DFT results

dimanganese boride (space group I4/mcm) (+2% biaxial (100) strain at constant perpendicular cell length) was studied in PBEsol, where its DOS within ~0.2 eV of E_F equals 0.886 states/eV per atom, its strain energy equals 16.10 meV/atom and its half-trace of the in-plane stress tensor (compression negative) equals 14.36 GPa. LuIn (space group P4/mmm) was studied in PBEsol, where its atomic volume equals 24 Å3/atom. Within PET-MAD-S 1.6 (machine-learned potential), CuAuIn4 (space group I422) is found to have a bulk elastic modulus of 61 GPa. Within PBEsol, Al2GaBP4 (space group P3m1) (biaxially strained by +0.5% in the (0001) plane) is found to have an atomic volume of 18 Å3/atom. Within r²SCANh, Zn2HgS3 (space group C2) is found to have a theoretical smallest valence-to-conduction band gap at the same k-point of 2.602 eV. Within HSE06, TiCdCu2STe3 (space group Cm) is found to have an average electron effective mass of 0.74 m_e. AlHg2CuSe4 (space group I-42m) was studied in MACE-MPA-0 (machine-learned potential), where its formation energy from the elements equals -0.4 eV/atom. Within v2-sregTM, HgSnSeTe (space group P-6m2) is found to have a DOS within ~0.2 eV of E_F of 0.162 states/eV per atom.